[PBEsol] Si: silicon with 2 C and 1 O added, and 2 Si removed, structure 2c3c21: E_rel (start = 0) = -0.55 eV